First-principles data

When NaLi3H4 (Pm-3m) is calculated with DFT (LDA) (remark: doubtful: it includes the strain energy of another functional's geometry), the ΔH_mix relative to NaH (Fm-3m) and LiH (Fm-3m) is 59.59 meV per atom.

We ran DFT-PBEsol on Na3LiH4 (Pm-3m) (remark: doubtful: the cell and its end members may not have kept one structure) and found that its ΔH_mix relative to NaH (Fm-3m) and LiH (Fm-3m) is 39.96 meV per atom.